Simulation summary

Calculations on hafnium tin telluride (Hf<sub>4</sub>SnTe<sub>5</sub>) (space group C2/m) with r2SCAN+rVV10 yield a Hf 5d electron count per atom (filled states) of 3.0, a band center ε_5d − E<sub>F</sub> of occupied Hf states of -3.20 eV, a Sn 5s electron count per atom (filled states) of 1.3, a band center ε_5s − E<sub>F</sub> of occupied Sn states of -8.54 eV, a Sn 5p electron count per atom (filled states) of 3.2 and a band center ε_5p − E<sub>F</sub> of occupied Sn states of -3.09 eV.
Calculations on cerium rhodium silicide (CeRhSi) (space group Pnma) with r2SCAN yield a Si 3p electron count per atom (filled states) of 2.6 and a DOS-weighted average of E − E<sub>VBM</sub> over occupied Si 3p states of -3.22 eV.
Calculations on ZnGaAl2 (space group P4/mmm) with r2SCAN yield an Al 3p electron count per atom (filled states) of 2.2 and a band center ε_3p − E<sub>F</sub> of occupied Al states of -4.79 eV.
With r2SCAN+rVV10, we obtain for gold gallium telluride (AuGaTe) (space group P2<sub>1</sub>/c) an Au 5d electron count per atom (filled states) of 9.6, a DOS-weighted average of E − E<sub>VBM</sub> over occupied Au 5d states of -4.48 eV, a Ga 4s electron count per atom (filled states) of 1.3, a DOS-weighted average of E − E<sub>VBM</sub> over occupied Ga 4s states of -6.18 eV, a Ga 4p electron count per atom (filled states) of 2.0 and a Te 5s electron count per atom (filled states) of 1.7.
Calculations on radium lead arsenide (RaPb<sub>2</sub>As<sub>2</sub>) (space group R-3m) with r2SCAN+rVV10 yield a Pb 6s electron count per atom (filled states) of 1.8, a DOS-weighted average of E − E<sub>VBM</sub> over occupied Pb 6s states of -8.18 eV, a Pb 6p electron count per atom (filled states) of 2.0, an As 4s electron count per atom (filled states) of 1.7, a DOS-weighted average of E − E<sub>VBM</sub> over occupied As 4s states of -10.39 eV and an As 4p electron count per atom (filled states) of 4.1.
Calculations on barium aluminum neptunium oxide (BaAlNpO<sub>6</sub>) (space group P312) with r2SCAN yield a Np 5f electron count per atom (filled states) of 3.5, a DOS-weighted average of E − E<sub>VBM</sub> over occupied Np 5f states of -1.93 eV, an O 2p electron count per atom (filled states) of 4.7 and a DOS-weighted average of E − E<sub>VBM</sub> over occupied O 2p states of -2.17 eV.
With r2SCAN+rVV10, we obtain for cesium yttrium magnesium selenide (CsYMgSe<sub>3</sub>) (space group Cmcm) a Cs 5p electron count per atom (filled states) of 6.0, a DOS-weighted average of E − E<sub>VBM</sub> over occupied Cs 5p states of -7.70 eV, an Y 4d electron count per atom (filled states) of 1.8, a Se 4p electron count per atom (filled states) of 5.0 and a DOS-weighted average of E − E<sub>VBM</sub> over occupied Se 4p states of -1.48 eV.
Calculations on the Sr-Cu-Bi compound SrCuBi (space group P6<sub>3</sub>/mmc) with r2SCAN+rVV10 yield a Cu 3d electron count per atom (filled states) of 9.9, a band center ε_3d − E<sub>F</sub> of occupied Cu states of -3.38 eV, a Bi 6s electron count per atom (filled states) of 1.8, a band center ε_6s − E<sub>F</sub> of occupied Bi states of -11.63 eV, a Bi 6p electron count per atom (filled states) of 4.6 and a band center ε_6p − E<sub>F</sub> of occupied Bi states of -3.03 eV.